DFT results

crystal & symmetry & case & method & remark & result \\
\hline
6R-CaSi2 & R-3m & neutral H interstitial, 24-atom cell & PBEsol & doubtful & D(E) averaged from about 0.4 eV below to about 0.4 eV above E_F 0.248 states/eV per atom \\
VCo3 & Pm-3m & (111) surface, 10.0 Å film & vdW-DF2 & doubtful & D(E) averaged from about 0.2 eV below to about 0.2 eV above E_F 1.082 states/eV per atom; spin polarization around the Fermi energy -39.67 %; max. atomic spin moment m_s 1.071 μB \\
Hf2MnCo3 & No. 166 & - & LDA & - & magnetization M 0.36 Bohr magnetons per atom \\
SnGe3 & No. 122 & point defect Vac_Sn^0, in the germanium-rich limit, using a cell of 32 atoms & LDA & doubtful: it includes the strain energy of another functional's geometry & energy of formation 3.16 eV \\
AlSb & F-43m & Ge substituting for Al, 1 in 27 & PBEsol & doubtful & total spin magnetic moment of the cell 0.206 μB; max. atomic spin moment m_s 0.023 μB \\
Hf2TiCu3Ga3 & No. 38 & - & r²SCAN+SOC & - & D(E) averaged from about 0.4 eV below to about 0.4 eV above E_F 0.385 states/eV per atom; HfCuGa–TiCuGa mixing energy (P-62m endmembers as reference) 3.274 meV/atom \\
Sc2InS4 & No. 141 & point defect Se_S, substituted fraction x = 1/16 & PBEsol & - & substitution energy 0.43 eV \\
ZrSn4S10 & - & sheet & r2SCAN & - & electron affinity 5.69 eV \\
Ca2Pd2Cu & No. 12 & point defect Pt_Pd, substituted fraction x = 1/12 & PET-OMat-S (machine-learned potential) & - & substitution energy -0.51 eV \\
PdAg5 & No. 65 & point defect Au_Pd, substituted fraction x = 1/6 & optB88-vdW & doubtful & D(E) averaged from about 0.4 eV below to about 0.4 eV above E_F 0.279 states/eV per atom \\
Co2Cu5 & C2/m & - & HSE06 & doubtful: the cells may be in different spin or electronic states, so their differences needn't come from the stated change & D(E) averaged from about 0.2 eV below to about 0.2 eV above E_F 0.283 states/eV per atom; spin polarization around the Fermi energy -23.00 %; max. atomic spin moment m_s 2.037 μB \\
TiMo3Te8 & Pmm2 & Sb substituting for Te (site 3 of 4), 1 in 16 & LDA & - & D(E) averaged from about 0.4 eV below to about 0.4 eV above E_F 0.493 states/eV per atom \\
La2Pt2NiPd7 & No. 12 & - & PBEsol & - & compression modulus 161 GPa \\
CoPdNi2Te6 & No. 146 & point defect Mn_Ni (next to 1 Pd and 6 Te), substituted fraction x = 1/6 & PBEsol & - & substitution energy 0.37 eV \\
InGaO2 & R-3m & (11-20) surface, 6.0 Å film & r²SCAN+D3(BJ)-ATM & - & electron affinity 4.35 eV \\
Cd4Hg2Se3Te3 & No. 156 & point defect Au_Hg (next to 1 Se and 3 Te), substituted fraction x = 1/6 & PET-OMat-S (machine-learned potential) & - & substitution energy 0.39 eV \\